First-principles data

Ca5Ag2Al (space group Fmmm), Sn substituting for Al, 1 in 4; vdW-DF-cx (remark: doubtful: it includes the strain energy of another functional's geometry); substitution energy: -1.4 eV
As1 Ba1 Sb1 (space group P3m1), point defect Al_As, 1 out of 9; optB88-vdW (remark: doubtful: it includes the strain energy of another functional's geometry); substitution energy: 0.1 eV
ZrMo2VS8 (space group Pmm2), Cl substituting for S (next to 2 Mo and 1 V), 1 in 16; LDA (remark: doubtful: it includes the strain energy of another functional's geometry); substitution energy: -0.5 eV
C15 Laves phase TaV2, point defect Sc_V, 1 out of 16; BEEF-vdW (remark: doubtful: it includes the strain energy of another functional's geometry); substitution energy: 2.1 eV
Hf3AlN (space group Cmcm), Bi substituting for Hf (15-fold site), 1 in 18; HSE06; substitution energy: 3.3 eV
Al3 La1 Mn1 (space group R-3m), point defect Co_Mn, 1 out of 7; HSE06; substitution energy: -1.8 eV
Mo1 S1 Se1, point defect P_S in a sheet, 1 out of 12; PET-OMat-S (machine-learned potential); substitution energy: 1.3 eV
K2 S5 Sn2 (space group C2/c), point defect Se_S (site 1 of 3), 1 out of 20; HSE06; substitution energy: 0.0 eV